Computed values

Formula	Symmetry	Method	Remark	Mixing enthalpy with respect to R-3m RbScTe2 and R-3m RbScSe2 [meV atom⁻¹]
Sc3Rb3Te4Se2	C2/m	DFT (LDA)	doubtful: it includes the strain energy of another functional's geometry	13.70